PtPdSi$_{2}$ (Pmn2$_{1}$, #31) / DFT-PBE / density: 9.761 g/cm³ / mean distance to the nearest neighbour: 2.446 Å
ZrTi3O8 (C2/m) / GFN1-xTB (tight binding) / volume: 10 Å³ per atom
GeSc$_{2}$SeTe$_{3}$, two-dimensional (2D) nanosheet / DFT-PBEsol / mean in-plane Young's modulus of the sheet: 83.30 N/m
TiMoRu3Ir3 (P4mm) / BLYP / density of states within about 0.2 eV of the Fermi level: 0.849 states/eV per atom
CaCoV$_{3}$O$_{10}$ (P$\bar{1}$, #2) / PBE+U / net magnetic moment: 0.0 μB per atom
LiPdAl$_{2}$ (Fm$\bar{3}$m, #225) / DFT-PBEsol / density of states within about 0.2 eV of the Fermi level: 0.222 states/eV per atom / mean Fermi velocity: 10.76 10⁵ m/s / Drude plasma energy (mean over directions): 7.130 eV / resistivity times mean free path, ρλ (mean over directions): 10.72 10⁻¹⁶ Ω m²
RbAuSe (Cmcm, #63), +1.5% (001) biaxial strain / DFT-PBEsol / longest distance from Rb to its first shell of neighbours: 4.086 Å / strain normal to the (001) plane: -1.236 %
famatinite Cu$_{3}$SbS$_{4}$, (100) biaxial strain, ε$_{∥}$ = +3%, ε$_{⊥}$ = 0 / PET-OMat-S (machine-learned potential) / energy relative to the unstrained cell: 15.60 meV/atom / mean in-plane stress, positive in tension: 3.941 GPa
MgZnO$_{2}$ (P$\bar{3}$m1, #164), under uniaxial strain of -2.4% in the [11$\bar{2}$0] direction / DFT-r2SCAN / lattice constant a: 2.995 Å / lattice constant c: 14.75 Å / density: 5.376 g/cm³ / mean distance to the nearest neighbour: 2.092 Å / shortest distance from Mg to its first shell of neighbours: 2.076 Å / longest distance from Mg to its first shell of neighbours: 2.133 Å
LiAlS2 (P3m1), -3% biaxial strain in the (0001) plane / WC / energy relative to the unstrained cell: 13.20 meV/atom / mean in-plane stress, positive in tension: -3.542 GPa
Ag$_{2}$CoSnS$_{4}$ (Fmm2, #42) / SCAN / largest spin moment on one atom: 2.263 μB
Si$_{2}$GeO$_{6}$ (C2, #5) / MACE-MPA-0 (machine-learned potential) (remark: without LO-TO splitting) / highest zone-center phonon frequency: 1084 cm⁻¹